crystal	case	functional	remark	core-electron binding energy shift ΔCEBE of Ga 2p from the Ga mean in the defect-free film [eV]
InGaZnO4 quenched into the amorphous state at 270 K ps⁻¹	Ga atom (neighbours O at 1.85, 1.90, 1.97 and 2.02 Å; H at 1.72 Å; nearest metal Ga at 2.88 Å; 1.72 Å from the defect) at interstitial H (charge -1; as H on metal; nearest metals Ga at 1.7 Å, In at 2.0 Å, In at 2.7 Å, Ga at 3.1 Å and Ga at 3.1 Å)	HSE06 ΔSCF on r2SCAN geometries	not checked against measurements; a learned potential made the glass; usually not the lowest form at this charge; without the cell's charged background, about 0.2 eV higher per unit of positive charge	0.16